At the r²SCAN level, HfTa₃C₂ in P3̄m1, trigonal shows a Fermi-level density of states of 0.38 per eV per atom.